LaTiTaO6 (Pna21) by TPSS (remark: doubtful) → directionally averaged hole effective mass (harmonic mean) 1.974 mₑ
HfZrS$_{3}$Se (P3m1, No. 156), +2.4% (0001) biaxial strain by HSE06@PBE → theoretical E$_{gap}$ 1.6 eV
AlB5N5P (P3m1) by GFN1-xTB (tight binding) → DOS within ~0.4 eV of E$_{F}$ 0.279 states/eV per atom
Sn$_{2}$Hg$_{4}$Se$_{3}$Te$_{3}$ (Cm, No. 8) by MACE-MPA-0 (machine-learned potential) (remark: without LO-TO splitting) → highest optical phonon frequency at Γ 134 1/cm
PbSi4C5 (R3m) by GGA-PBE (remark: without LO-TO splitting) → highest optical phonon frequency at Γ 906 1/cm
ZrTi6N7 (R-3m), +1.5% uniaxial strain along [1-100] by LAK → DOS within ~0.4 eV of E$_{F}$ 0.424 states/eV per atom, strain energy 2.940 meV per atom, σ (uniaxial, tension positive) 5.966 GPa
R8 Ge (R$\bar{3}$, No. 148) by GGA-PBEsol → longitudinal sound velocity v$_{l}$ (polycrystalline) 4.565 km s⁻¹, v$_{t}$ (polycrystal) 2.703 km s⁻¹, Debye temperature (elastic) 325.2 K; vs experimental value: Ge (Fd-3m): longitudinal speed of sound = 5.18 km/s (293 K), transverse speed of sound = 3.26 km/s, Debye temperature = 360 K (approximate value)
Co$_{2}$Ni$_{2}$Cu$_{4}$Al$_{7}$ (P3m1, No. 156), -2.4% (0001) biaxial strain by GGA-PBE → DOS within ~0.4 eV of E$_{F}$ 0.674 states/eV per atom, spin polarization around the Fermi energy -47.95 %, largest on-site spin moment 1.404 μ_B, strain energy 15.06 meV per atom, ⟨σ$_{∥}$⟩ (tension positive) -7.051 GPa
TaNbN$_{2}$ (Amm2, No. 38) by rSCAN → theoretical E$_{gap}$ 0.0 eV
InSbSeTe$_{2}$, two-dimensional (2D) nanosheet by revPBE (remark: doubtful) → E$_{vac}$ − E$_{CBM}$ 4.9 eV
PtNiGe$_{2}$ (Pmc2$_{1}$, No. 26), -1.2% (001) biaxial strain by GGA-PBE → d$_{max}$ from Ni to its first coordination shell 2.544 Å, strain perpendicular to the (001) plane 1.463 %
Hf$_{2}$Zr$_{2}$TiS$_{10}$ (R$\bar{3}$m, No. 166) by SevenNet-l3i5 (machine-learned potential) → heat of formation -1.3 eV per atom
ZnIn$_{2}$ (I4/mcm, No. 140) by GGA-PBE → cell volume per atom 23 A^3/atom
Ti2NbVO8 (Cm) by GGA-PBEsol → heat of formation -2.8 eV per atom
CuSnO2 (P4mm) by PBE+D3(BJ) → wavenumber of the lowest-lying optical phonon at the Brillouin zone centre (negative if imaginary) 149.0 1/cm
HfWMo2N4 (C2/m), biaxially strained by +1% in the (001) plane by SevenNet-l3i5 (machine-learned potential) → strain energy 2.461 meV per atom, ⟨σ$_{∥}$⟩ (tension positive) 3.661 GPa